Ti₃TaZn intermetallic [C2/m] by r2SCAN meta-GGA → shortest Zn–Zn distance 2.56 Å, first-neighbor distance r(Ti–Zn) 2.68 Å, first-neighbor distance r(Ti–Ta) 2.75 Å
Pd₈Ge₂As [C2/m] by r2SCAN meta-GGA → first-neighbor distance r(Pd–Ge) 2.40 Å, first-neighbor distance r(Pd–As) 2.52 Å
NaTl2TiF6 [I4/mmm] by r2SCAN+U → first-neighbor distance r(Ti–F) 1.93 Å, first-neighbor distance r(Na–F) 2.26 Å, first-neighbor distance r(Tl–F) 3.00 Å
Sr₂Mg₄Zn₃Al intermetallic [P4̄m2] by r2SCAN meta-GGA → first-neighbor distance r(Mg–Zn) 2.71 Å, first-neighbor distance r(Mg–Al) 2.76 Å, first-neighbor distance r(Sr–Mg) 3.49 Å
FrLiCmO₃ [Cmcm] by r2SCAN meta-GGA → first-neighbor distance r(Li–O) 1.93 Å, shortest Cm–O bond length 2.26 Å, first-neighbor distance r(Fr–O) 3.24 Å
Na₃Y₂MoO₆ (sodium yttrium molybdenum oxide) [C2/m] by r2SCAN+U → first-neighbor distance r(Mo–O) 2.19 Å, first-neighbor distance r(Y–O) 2.27 Å, first-neighbor distance r(Na–O) 2.41 Å
Rb₂NaUCl₈ (rubidium sodium uranium chloride) [P2/m] by r2SCAN+U → first-neighbor distance r(U–Cl) 2.53 Å, first-neighbor distance r(Na–Cl) 2.55 Å, first-neighbor distance r(Rb–Cl) 3.10 Å
Sr₂MnSbSe₅ [Cmc2₁] by r2SCAN+rVV10 → first-neighbor distance r(Mn–Se) 2.40 Å, first-neighbor distance r(Sb–Se) 2.63 Å, first-neighbor distance r(Sr–Se) 3.12 Å
Ba₂AgGeSi₂ [Fmmm] by r2SCAN meta-GGA → shortest Si–Si distance 2.38 Å, first-neighbor distance r(Ge–Si) 2.45 Å, first-neighbor distance r(Ag–Si) 2.55 Å, first-neighbor distance r(Ba–Ge) 3.44 Å, first-neighbor distance r(Ba–Ag) 3.51 Å
KMgTiCl6 [C2/c] by r2SCAN+U+rVV10 → first-neighbor distance r(Ti–Cl) 2.43 Å, first-neighbor distance r(Mg–Cl) 2.47 Å, first-neighbor distance r(K–Cl) 3.07 Å
CaPd₃Si₂ (calcium palladium silicide) [C2/m] by r2SCAN meta-GGA → first-neighbor distance r(Pd–Si) 2.37 Å, first-neighbor distance r(Ca–Si) 3.04 Å
Ca₂CmSbO₆ [Pc] by r2SCAN meta-GGA → first-neighbor distance r(Sb–O) 1.98 Å, first-neighbor distance r(Ca–O) 2.25 Å, shortest Cm–O bond length 2.32 Å